MgAl2SiO6 (space group Cmcm) by DFT (r2SCAN) -> bulk modulus 193 GPa
Ni-Rh compound NiRh₃ (space group Pm-3m, No. 221) by DFT (r2SCAN) -> largest atomic moment 1.04 μB, magnetisation 0.59 T, size of the spin polarisation at Fermi level 34 %, lead of parallel spins over the best other order 46 meV per magnetic atom